Computed values

Formula; System; Theory; Remark; Bond distance of the new Si-Si bond in the product state [angstrom]; new H-Si bond length in the product [angstrom]
bare Si(001)-(2×1) surface with rebonded SB steps; reaction SiHCl3(g) → SiCl3* + H* (dissociative adsorption) at the two atoms of the upper terrace's last dimer (bare Si and bare Si), 4.73 nm² cell; r²SCAN+rVV10; the steps were kept buckled, though a level form with spins is lower in some methods; 2.32; 1.49